Crystal  Space group  Case  Functional  Remark  Result  experiment
HfTiNbN3  P3m1  C substituting for N (next to 3 Hf and 3 Nb), 1 in 27  HSE12s  doubtful: the result may have an error that comes from the set-up or the analysis  density of states within about 0.4 eV of the Fermi level 0.287 states/eV per atom  -
SrIrCoO6  P312, trigonal  neutral O vacancy defect (Vac_O), 27-atom supercell  optPBE-vdW  -  density of states within about 0.4 eV of the Fermi level 0.651 states/eV per atom  -
Ta4Mo3(11-20) surface  R3m, rhombohedral  11.3 Å thick film  r²SCAN  -  mean distance to the nearest neighbour 2.706 Å; distance between the film's outermost nuclei 9.220 Å; shortest distance between two atoms 2.655 Å  -
BeZnTe2  Cm, monoclinic  neutral Te vacancy defect (Vac_Te) (site 1 of 4), 32-atom supercell, elemental reference states  GGA-PBEsol  -  formation energy 3.29 eV  -
Pt3SSe3Te2  Cm, monoclinic  Sb-for-Te substitution (Sb_Te) (site 2 of 2), 1-in-12 replacement  HSE06+D3(BJ)  -  density of states within about 0.4 eV of the Fermi level 0.143 states/eV per atom  -
AlNbO4(010) surface  P21212, orthorhombic  4.9 Å thick film  r²SCAN  -  electron affinity 3.85 eV  -
Ti2Ni2Ga  P4/mbm, tetragonal  neutral Ni vacancy defect (Vac_Ni), 30-atom supercell, elemental reference states  r²SCAN  -  formation energy 0.99 eV  -
SrCa2Cu2  Cc, monoclinic  neutral Ca vacancy defect (Vac_Ca) (3-fold site), 30-atom supercell  GGA-PBEsol  -  density of states within about 0.4 eV of the Fermi level 0.649 states/eV per atom  -
MgPbSnSe3(11-20) surface  P3m1, trigonal  8.3 Å thick film  HISS  -  theoretical band gap 2.09 eV  -
Ti10AuSb5  C2, monoclinic  neutral Sb vacancy defect (Vac_Sb) (next to 10 Ti), 32-atom supercell, elemental reference states  GGA-PBEsol  -  formation energy 4.23 eV  -
Y6PSe3S2  C2/m  (010) surface, 11.8 Å film  r²SCAN+rVV10  -  work function 2.56 eV  -
BaAuZn2Si  I4mm  (100) surface, 4.4 Å film  r²SCAN  -  surface energy 0.86 J/m²  -
NbNi2Si2(100) surface  I4/mmm, tetragonal  5.4 Å thick film  PET-OMat-S (machine-learned potential)  -  surface energy 2.19 J/m²  -
SrInB2O6  R-3, rhombohedral  -  GGA-PBEsol  -  density of states within about 0.4 eV of the Fermi level 0.469 states/eV per atom  -
orthorhombic V2O5(100) surface  Pmmn, orthorhombic  8.8 Å thick film  r²SCAN+D3(BJ)  -  electron affinity 5.69 eV  V2O5 (Pmmn): electron affinity = 6.46 eV
Nb2Mo2S5Se3  P1, triclinic  Te-for-Se substitution (Te_Se) (site 1 of 3), 1-in-6 replacement  rMS-RPBEl  doubtful: it includes the strain energy of another functional's geometry  substitution energy 0.44 eV  -